Relaxed structures from a DFT study of B on Ga's site at the threading edge (a-type) dislocation in GaN (P63mc)

They can include metastable forms and reference structures, such as a clean host or a free molecule. Learned potentials proposed many of the starting structures, and made any amorphous part.

The defect in the dipole's cell (BGa339N340, charge +1, net moment 1 μB), relaxed in r2SCAN:
680
Lattice="27.1054 0 -0.0001 1.511 27.6512 -0.0001 0 0 10.3674" pbc="T T T"
Ga 19.523 1.544 -0.001
Ga 22.86 1.599 0.001
Ga 12.831 1.757 -0.001
Ga 26.249 1.757 0.002
Ga 2.559 1.939 0.002
Ga 9.434 1.942 0
Ga 6 2.119 -0.001
Ga 4.125 4.73 0.006
Ga 7.869 4.743 0.005
Ga 1.943 7.356 0
Ga 21.071 9.779 0
Ga 24.16 9.86 0.003
Ga 27.189 10.052 0.004
Ga 3.005 10.385 0
Ga 22.57 12.581 0.004
Ga 25.581 12.774 0.004
Ga 1.437 13.065 0.003
Ga 4.446 13.275 0.002
Ga 7.514 13.293 0
Ga 24.009 15.477 0.006
Ga 26.973 15.777 0.007
Ga 2.889 15.98 0.006
Ga 9.045 16.017 0.001
Ga 5.965 16.061 0.003
Ga 25.323 18.488 0.022
Ga 1.267 18.69 0.011
Ga 10.621 18.747 0
Ga 4.375 18.8 0.006
Ga 7.505 18.818 0.002
Ga 18.885 21.061 0.019
Ga 23.19 21.132 0.017
Ga 26.509 21.346 0.004
Ga 2.662 21.496 0.005
Ga 9.118 21.544 -0.001
Ga 5.896 21.562 0.002
Ga 21.04 23.682 0.007
Ga 24.556 23.915 0.012
Ga 27.959 24.109 0.006
Ga 4.205 24.249 0.003
Ga 7.511 24.288 0
Ga 19.353 26.475 -0.001
Ga 22.722 26.485 0.004
Ga 15.954 26.641 0.001
Ga 26.146 26.668 0.006
Ga 2.45 26.849 0.004
Ga 12.561 26.834 -0.001
Ga 5.84 26.997 0.001
Ga 9.181 26.992 -0.001
N 17.977 9.822 1.943
N 21.075 9.79 1.944
N 24.164 9.874 1.947
N 14.907 9.956 1.944
N 11.876 10.14 1.944
N 27.206 10.063 1.947
N 3.032 10.381 1.929
N 8.942 10.416 1.927
N 5.987 10.653 1.905
N 19.522 12.577 1.934
N 22.559 12.612 1.94
N 16.506 12.718 1.935
N 25.57 12.793 1.943
N 13.506 12.911 1.94
N 1.428 13.075 1.941
N 10.531 13.133 1.937
N 4.432 13.298 1.933
N 7.524 13.316 1.931
N 21.007 15.352 1.922
N 18.057 15.466 1.912
N 23.995 15.502 1.937
N 15.078 15.68 1.935
N 26.958 15.794 1.948
N 12.084 15.878 1.939
N 2.876 15.996 1.944
N 9.054 16.032 1.94
N 5.964 16.072 1.942
N 22.406 18.183 1.913
N 19.558 18.335 1.935
N 16.676 18.424 1.919
N 13.678 18.619 1.938
N 4.376 18.805 1.949
N 7.505 18.823 1.946
N 10.618 18.758 1.943
N 15.512 21.289 1.927
N 12.317 21.447 1.946
N 26.564 21.352 1.949
N 19.522 1.518 1.965
N 16.201 1.573 1.964
N 22.856 1.569 1.967
N 12.834 1.729 1.965
N 26.252 1.728 1.967
N 2.564 1.916 1.969
N 9.431 1.921 1.968
N 6 2.09 1.976
N 17.885 4.273 1.959
N 21.164 4.262 1.96
N 24.471 4.337 1.962
N 14.594 4.364 1.96
N 0.731 4.5 1.966
N 11.252 4.527 1.965
N 4.171 4.711 1.977
N 7.823 4.724 1.976
N 19.524 7.011 1.952
N 22.732 7.036 1.954
N 16.325 7.073 1.953
N 13.123 7.208 1.954
N 25.953 7.152 1.957
N 2.095 7.365 1.957
N 9.891 7.406 1.955
N 5.21 7.797 1.953
N 6.781 7.805 1.953
N 25.327 18.506 1.958
N 1.268 18.701 1.951
N 18.817 20.893 1.966
N 23.309 21.133 1.959
N 2.679 21.49 1.955
N 9.114 21.54 1.951
N 5.9 21.556 1.954
N 21.039 23.597 1.989
N 17.559 23.785 1.966
N 24.562 23.88 1.977
N 14.145 24.049 1.959
N 27.966 24.087 1.966
N 4.206 24.23 1.963
N 10.811 24.211 1.959
N 7.512 24.273 1.961
N 19.358 26.432 1.971
N 22.714 26.441 1.975
N 15.965 26.598 1.966
N 26.144 26.633 1.969
N 2.45 26.82 1.966
N 12.564 26.807 1.963
N 5.837 26.974 1.968
N 9.186 26.97 1.966
Ga 17.855 0.651 2.592
Ga 21.193 0.659 2.593
Ga 14.489 0.798 2.591
Ga 24.586 0.822 2.595
Ga 0.891 1.005 2.596
Ga 11.095 0.996 2.593
Ga 4.312 1.174 2.593
Ga 7.687 1.172 2.592
Ga 16.224 3.425 2.59
Ga 19.522 3.371 2.591
Ga 22.829 3.418 2.593
Ga 12.894 3.573 2.591
Ga 26.183 3.566 2.594
Ga 2.481 3.752 2.599
Ga 9.509 3.762 2.597
Ga 5.999 3.964 2.601
Ga 17.91 6.118 2.59
Ga 21.134 6.106 2.591
Ga 14.691 6.21 2.59
Ga 24.371 6.179 2.592
Ga 0.524 6.335 2.592
Ga 11.457 6.368 2.589
Ga 3.812 6.527 2.596
Ga 8.182 6.544 2.596
Ga 16.403 8.915 2.592
Ga 19.519 8.851 2.592
Ga 22.646 8.874 2.594
Ga 25.75 8.99 2.597
Ga 13.327 9.054 2.592
Ga 1.693 9.193 2.6
Ga 10.293 9.242 2.597
Ga 4.606 9.562 2.592
Ga 7.378 9.576 2.591
Ga 21.052 11.618 2.593
Ga 17.978 11.654 2.59
Ga 24.118 11.708 2.596
Ga 14.947 11.802 2.589
Ga 27.14 11.908 2.596
Ga 11.945 11.993 2.59
Ga 2.999 12.207 2.595
Ga 8.971 12.243 2.592
Ga 5.984 12.415 2.594
Ga 19.502 14.39 2.589
Ga 22.547 14.43 2.597
Ga 16.503 14.552 2.582
Ga 25.563 14.625 2.598
Ga 13.519 14.759 2.586
Ga 1.426 14.908 2.597
Ga 10.525 14.968 2.59
Ga 4.439 15.106 2.596
Ga 7.503 15.124 2.594
Ga 20.975 17.14 2.591
Ga 18.044 17.267 2.583
Ga 23.973 17.307 2.606
Ga 15.112 17.52 2.585
Ga 26.919 17.629 2.605
Ga 12.106 17.716 2.588
Ga 2.852 17.82 2.598
Ga 5.947 17.894 2.594
Ga 9.047 17.857 2.591
Ga 16.955 20.227 2.596
Ga 25.081 20.329 2.602
Ga 13.853 20.45 2.579
Ga 1.119 20.526 2.594
Ga 4.31 20.633 2.592
Ga 10.688 20.588 2.585
Ga 7.504 20.653 2.589
Ga 19.215 22.798 2.604
Ga 22.909 22.932 2.621
Ga 15.766 23.102 2.587
Ga 26.334 23.168 2.601
Ga 2.573 23.319 2.594
Ga 12.433 23.277 2.586
Ga 5.87 23.389 2.591
Ga 9.146 23.374 2.589
Ga 21.032 25.516 2.596
Ga 17.625 25.655 2.587
Ga 24.478 25.722 2.595
Ga 14.215 25.884 2.589
Ga 27.894 25.919 2.596
Ga 4.174 26.069 2.593
Ga 7.511 26.115 2.591
Ga 10.843 26.052 2.59
B 19.405 19.667 2.658
Ga 22.246 19.832 2.82
N 19.571 19.717 4.051
N 17.914 6.122 4.544
N 21.129 6.112 4.545
N 14.711 6.21 4.543
N 24.349 6.184 4.545
N 0.452 6.329 4.543
N 11.53 6.358 4.541
N 3.582 6.498 4.529
N 8.415 6.514 4.528
N 19.516 8.843 4.537
N 16.403 8.903 4.535
N 22.642 8.866 4.538
N 13.338 9.035 4.535
N 25.739 8.975 4.538
N 1.664 9.17 4.536
N 10.326 9.217 4.534
N 4.542 9.547 4.506
N 7.445 9.561 4.505
N 17.968 11.633 4.529
N 21.054 11.601 4.531
N 24.132 11.683 4.534
N 14.933 11.774 4.53
N 27.156 11.882 4.536
N 11.936 11.97 4.534
N 3.001 12.195 4.527
N 8.973 12.231 4.524
N 5.985 12.379 4.514
N 19.497 14.359 4.519
N 22.576 14.389 4.527
N 16.479 14.513 4.52
N 25.592 14.593 4.534
N 13.505 14.736 4.53
N 1.442 14.891 4.535
N 10.514 14.952 4.531
N 4.449 15.085 4.53
N 7.496 15.104 4.528
N 21.043 17.052 4.491
N 18.031 17.203 4.499
N 24.017 17.271 4.529
N 15.113 17.504 4.528
N 26.936 17.613 4.545
N 12.101 17.701 4.534
N 2.863 17.807 4.54
N 9.041 17.845 4.535
N 5.948 17.885 4.537
N 16.93 20.259 4.537
N 25.125 20.337 4.547
N 1.141 20.529 4.548
N 13.837 20.45 4.537
N 4.317 20.637 4.546
N 10.68 20.588 4.541
N 7.503 20.655 4.544
N 17.853 0.675 4.559
N 21.198 0.686 4.561
N 14.481 0.835 4.554
N 24.59 0.859 4.558
N 0.893 1.042 4.56
N 11.091 1.029 4.557
N 4.318 1.213 4.564
N 7.68 1.209 4.563
N 16.223 3.442 4.552
N 19.522 3.387 4.553
N 22.829 3.439 4.554
N 12.896 3.594 4.553
N 26.179 3.591 4.555
N 2.474 3.776 4.563
N 9.515 3.782 4.562
N 5.999 4.032 4.577
N 22.238 19.877 4.633
N 19.198 22.895 4.558
N 22.919 22.965 4.584
N 15.763 23.134 4.554
N 26.336 23.194 4.567
N 2.575 23.342 4.557
N 12.43 23.297 4.55
N 5.87 23.407 4.552
N 9.144 23.39 4.55
N 21.04 25.541 4.572
N 17.612 25.712 4.554
N 24.484 25.767 4.561
N 14.209 25.921 4.553
N 27.898 25.957 4.559
N 4.179 26.102 4.559
N 7.51 26.141 4.556
N 10.836 26.082 4.555
Ga 4.862 7.746 5.113
Ga 7.131 7.758 5.113
Ga 19.603 18.121 5.081
Ga 18.693 21.061 5.061
Ga 19.523 1.542 5.182
Ga 16.198 1.599 5.182
Ga 22.86 1.599 5.184
Ga 12.831 1.758 5.181
Ga 26.251 1.76 5.185
Ga 2.56 1.941 5.186
Ga 9.433 1.944 5.183
Ga 6 2.121 5.183
Ga 17.886 4.286 5.18
Ga 21.162 4.277 5.181
Ga 14.6 4.377 5.179
Ga 24.463 4.354 5.181
Ga 0.71 4.512 5.181
Ga 11.271 4.536 5.178
Ga 4.126 4.731 5.19
Ga 7.869 4.743 5.189
Ga 19.522 7.013 5.18
Ga 22.718 7.038 5.181
Ga 16.336 7.072 5.179
Ga 13.169 7.204 5.177
Ga 25.908 7.15 5.181
Ga 1.944 7.355 5.184
Ga 10.045 7.395 5.181
Ga 17.973 9.808 5.181
Ga 21.071 9.778 5.184
Ga 14.91 9.939 5.18
Ga 24.16 9.858 5.186
Ga 27.191 10.049 5.187
Ga 11.895 10.125 5.182
Ga 3.006 10.384 5.184
Ga 8.972 10.418 5.181
Ga 5.989 10.594 5.173
Ga 19.516 12.55 5.181
Ga 22.572 12.579 5.186
Ga 16.489 12.687 5.178
Ga 25.586 12.767 5.188
Ga 13.497 12.89 5.179
Ga 1.438 13.063 5.186
Ga 10.525 13.122 5.181
Ga 4.447 13.274 5.185
Ga 7.514 13.293 5.184
Ga 21.027 15.286 5.181
Ga 18.032 15.41 5.18
Ga 24.025 15.465 5.192
Ga 15.067 15.656 5.174
Ga 26.978 15.773 5.189
Ga 12.073 15.86 5.181
Ga 2.892 15.979 5.189
Ga 9.043 16.016 5.184
Ga 5.966 16.06 5.186
Ga 22.45 18.122 5.217
Ga 16.694 18.411 5.168
Ga 25.346 18.495 5.189
Ga 13.677 18.605 5.179
Ga 1.283 18.692 5.192
Ga 10.613 18.748 5.184
Ga 4.382 18.801 5.188
Ga 7.504 18.818 5.186
Ga 23.431 21.158 5.209
Ga 15.473 21.303 5.188
Ga 26.606 21.362 5.197
Ga 2.695 21.502 5.189
Ga 9.109 21.546 5.183
Ga 12.302 21.453 5.181
Ga 5.903 21.564 5.186
Ga 21.056 23.653 5.2
Ga 17.527 23.872 5.183
Ga 24.578 23.935 5.198
Ga 14.134 24.084 5.181
Ga 27.975 24.123 5.191
Ga 10.805 24.233 5.182
Ga 4.211 24.255 5.187
Ga 7.511 24.292 5.184
Ga 19.354 26.467 5.182
Ga 22.724 26.481 5.185
Ga 15.951 26.645 5.181
Ga 26.152 26.676 5.189
Ga 12.557 26.839 5.183
Ga 2.454 26.855 5.188
Ga 5.842 27 5.185
Ga 9.18 26.995 5.183
N 19.583 18.132 7.012
N 18.603 21.123 7.027
N 19.524 1.523 7.148
N 16.2 1.578 7.148
N 12.829 1.737 7.147
N 17.885 4.274 7.143
N 21.165 4.263 7.143
N 24.472 4.337 7.146
N 14.593 4.365 7.144
N 0.732 4.5 7.15
N 11.25 4.529 7.148
N 19.524 7.01 7.136
N 22.733 7.034 7.138
N 16.324 7.072 7.136
N 25.955 7.149 7.14
N 13.122 7.208 7.138
N 2.096 7.364 7.14
N 9.891 7.407 7.139
N 5.21 7.797 7.136
N 6.782 7.805 7.136
N 17.976 9.818 7.127
N 21.076 9.785 7.128
N 24.167 9.867 7.13
N 14.906 9.954 7.128
N 11.876 10.14 7.128
N 27.209 10.058 7.13
N 3.034 10.38 7.112
N 8.942 10.416 7.11
N 5.987 10.653 7.089
N 19.523 12.567 7.117
N 22.568 12.595 7.122
N 16.502 12.709 7.12
N 25.578 12.782 7.128
N 13.506 12.912 7.124
N 1.431 13.072 7.125
N 10.531 13.133 7.121
N 4.435 13.297 7.116
N 7.525 13.315 7.115
N 21.029 15.307 7.104
N 18.046 15.441 7.114
N 24.019 15.48 7.126
N 15.079 15.682 7.118
N 26.969 15.79 7.131
N 12.084 15.878 7.123
N 2.882 15.995 7.127
N 9.055 16.032 7.123
N 5.967 16.071 7.125
N 22.481 18.114 7.128
N 16.688 18.439 7.111
N 25.361 18.508 7.135
N 13.679 18.621 7.122
N 1.287 18.703 7.134
N 4.383 18.806 7.132
N 7.508 18.824 7.13
N 10.619 18.758 7.127
N 15.478 21.301 7.141
N 12.308 21.449 7.135
N 2.695 21.493 7.142
N 9.113 21.541 7.137
N 5.905 21.557 7.139
N 14.135 24.061 7.142
N 4.209 24.233 7.147
N 10.809 24.214 7.143
N 7.512 24.275 7.145
N 15.952 26.621 7.148
N 12.56 26.813 7.147
N 22.858 1.572 7.15
N 26.254 1.731 7.15
N 2.565 1.917 7.153
N 9.429 1.924 7.151
N 6 2.091 7.16
N 4.171 4.711 7.16
N 7.823 4.725 7.16
N 23.506 21.19 7.15
N 26.608 21.355 7.152
N 21.04 23.615 7.174
N 17.521 23.861 7.151
N 24.578 23.907 7.162
N 27.973 24.093 7.151
N 19.357 26.444 7.154
N 22.718 26.451 7.157
N 26.15 26.641 7.153
N 2.452 26.823 7.151
N 5.838 26.975 7.152
N 9.185 26.972 7.15
Ga 19.912 19.922 7.629
Ga 22.195 19.942 7.649
Ga 18.067 17.267 7.74
Ga 16.983 20.263 7.745
Ga 17.856 0.66 7.774
Ga 21.194 0.665 7.776
Ga 14.482 0.812 7.775
Ga 24.589 0.828 7.779
Ga 0.892 1.007 7.78
Ga 11.093 1 7.777
Ga 4.312 1.175 7.777
Ga 7.687 1.173 7.776
Ga 16.224 3.429 7.774
Ga 19.522 3.374 7.775
Ga 22.83 3.421 7.776
Ga 12.891 3.578 7.775
Ga 26.184 3.568 7.778
Ga 2.482 3.753 7.784
Ga 9.508 3.763 7.781
Ga 5.999 3.965 7.785
Ga 17.91 6.119 7.774
Ga 21.135 6.106 7.775
Ga 14.69 6.21 7.774
Ga 24.371 6.178 7.776
Ga 0.525 6.335 7.776
Ga 11.456 6.37 7.774
Ga 3.812 6.527 7.781
Ga 8.183 6.544 7.78
Ga 19.519 8.849 7.776
Ga 16.402 8.914 7.776
Ga 22.647 8.872 7.778
Ga 25.752 8.986 7.781
Ga 13.326 9.053 7.777
Ga 1.696 9.191 7.784
Ga 10.293 9.242 7.781
Ga 4.607 9.562 7.776
Ga 7.379 9.576 7.775
Ga 17.977 11.65 7.773
Ga 21.054 11.613 7.776
Ga 24.125 11.698 7.78
Ga 14.945 11.798 7.773
Ga 27.147 11.901 7.78
Ga 11.945 11.994 7.773
Ga 3.002 12.205 7.779
Ga 8.972 12.243 7.776
Ga 5.985 12.415 7.777
Ga 19.507 14.38 7.769
Ga 22.567 14.409 7.777
Ga 16.496 14.543 7.768
Ga 25.58 14.611 7.781
Ga 13.52 14.762 7.769
Ga 1.434 14.905 7.78
Ga 10.526 14.968 7.773
Ga 4.443 15.104 7.78
Ga 7.504 15.123 7.778
Ga 21.015 17.098 7.757
Ga 24.022 17.292 7.791
Ga 15.124 17.528 7.762
Ga 26.938 17.627 7.781
Ga 12.109 17.716 7.771
Ga 2.862 17.818 7.781
Ga 5.952 17.894 7.778
Ga 9.049 17.857 7.775
Ga 25.117 20.323 7.803
Ga 1.14 20.526 7.784
Ga 13.846 20.45 7.771
Ga 4.318 20.633 7.778
Ga 10.686 20.588 7.772
Ga 7.506 20.653 7.775
Ga 19.165 22.878 7.754
Ga 22.931 22.939 7.79
Ga 15.757 23.119 7.767
Ga 26.338 23.17 7.779
Ga 2.576 23.321 7.777
Ga 12.431 23.28 7.77
Ga 5.871 23.39 7.775
Ga 9.146 23.375 7.773
Ga 21.037 25.528 7.773
Ga 17.609 25.698 7.775
Ga 24.483 25.736 7.782
Ga 14.211 25.893 7.774
Ga 27.896 25.922 7.781
Ga 4.175 26.07 7.778
Ga 7.511 26.116 7.775
Ga 10.841 26.053 7.774
N 20.258 19.872 9.642
N 17.852 0.68 9.743
N 21.198 0.688 9.744
N 14.481 0.833 9.74
N 24.588 0.854 9.743
N 0.891 1.037 9.744
N 11.092 1.025 9.741
N 4.317 1.211 9.748
N 7.681 1.207 9.747
N 16.223 3.443 9.736
N 19.522 3.388 9.737
N 22.829 3.44 9.738
N 12.896 3.593 9.737
N 26.179 3.589 9.739
N 2.474 3.774 9.748
N 9.516 3.781 9.746
N 17.914 6.123 9.728
N 21.129 6.112 9.729
N 14.711 6.211 9.727
N 24.349 6.184 9.729
N 0.451 6.329 9.727
N 11.531 6.359 9.725
N 3.58 6.498 9.713
N 8.417 6.514 9.712
N 19.516 8.844 9.721
N 16.403 8.905 9.719
N 22.642 8.867 9.722
N 13.34 9.038 9.719
N 25.738 8.976 9.722
N 1.663 9.171 9.72
N 10.327 9.218 9.718
N 4.541 9.547 9.69
N 7.446 9.561 9.689
N 17.968 11.636 9.713
N 21.053 11.602 9.716
N 24.131 11.685 9.719
N 14.938 11.783 9.715
N 27.152 11.888 9.721
N 11.938 11.972 9.717
N 3 12.197 9.711
N 8.974 12.232 9.708
N 5.985 12.379 9.698
N 19.498 14.359 9.7
N 22.574 14.39 9.711
N 16.494 14.535 9.708
N 25.58 14.607 9.721
N 13.513 14.742 9.714
N 1.437 14.895 9.72
N 10.518 14.954 9.715
N 4.447 15.087 9.714
N 7.496 15.105 9.713
N 21.009 17.046 9.691
N 18.099 17.271 9.684
N 23.978 17.304 9.723
N 15.143 17.514 9.708
N 26.912 17.62 9.727
N 12.115 17.704 9.718
N 2.852 17.81 9.725
N 9.045 17.847 9.72
N 5.946 17.887 9.722
N 21.82 19.886 9.675
N 17.148 20.253 9.715
N 13.903 20.446 9.729
N 28.184 20.526 9.741
N 4.298 20.637 9.733
N 10.702 20.588 9.728
N 7.503 20.656 9.729
N 19.214 22.888 9.749
N 15.784 23.125 9.734
N 26.309 23.18 9.746
N 2.563 23.336 9.741
N 12.441 23.292 9.734
N 5.867 23.405 9.736
N 9.147 23.388 9.734
N 17.616 25.71 9.746
N 14.214 25.913 9.739
N 27.891 25.947 9.745
N 4.176 26.098 9.743
N 7.51 26.138 9.74
N 10.838 26.078 9.74
N 5.999 4.031 9.761
N 24.934 20.315 9.76
N 22.87 22.956 9.761
N 21.036 25.558 9.752
N 24.474 25.754 9.75
Ga 4.863 7.744 10.296
Ga 7.129 7.756 10.295
Ga 18.053 15.44 10.345
Ga 16.723 18.419 10.348
Ga 15.577 21.284 10.344
Ga 16.197 1.6 10.365
Ga 17.885 4.287 10.364
Ga 21.162 4.278 10.365
Ga 14.6 4.378 10.363
Ga 24.464 4.355 10.365
Ga 0.709 4.511 10.365
Ga 11.272 4.536 10.362
Ga 19.522 7.014 10.364
Ga 22.718 7.039 10.365
Ga 16.336 7.073 10.363
Ga 13.17 7.205 10.361
Ga 25.908 7.151 10.365
Ga 10.045 7.396 10.365
Ga 17.973 9.81 10.365
Ga 14.912 9.944 10.364
Ga 11.896 10.127 10.366
Ga 8.972 10.419 10.365
Ga 5.988 10.593 10.356
Ga 19.515 12.552 10.365
Ga 16.496 12.699 10.361
Ga 13.499 12.894 10.363
Ga 10.526 13.123 10.365
Ga 21.024 15.281 10.366
Ga 15.073 15.663 10.359
Ga 12.077 15.861 10.365
Ga 22.402 18.143 10.353
Ga 19.635 18.16 10.364
Ga 13.696 18.602 10.364
Ga 12.337 21.448 10.363
Ga 17.541 23.861 10.364
Ga 14.146 24.071 10.365
Ga 10.811 24.227 10.366
